{"formula": "SnSiO₄", "sg": "I4̄, No. 82", "xc": "LDA", "theoretical smallest direct gap [eV]": 3.587}
{"formula": "C15 V₂Ta", "case": "neutral interstitial H atom, 24-atom host supercell", "xc": "PBEsol", "density of states within about 0.4 eV of the Fermi level [states/eV per atom]": 1.196}